Formula	Symmetry	Case	Theory	Result
Ni3Si	#82	(112) facet, spin polarisation off	r²SCAN	surface formation energy 2.2 J m⁻²
Lu4MnS7	#8	(101) facet	RPBE	RPBE adsorption energy of C 4.07 eV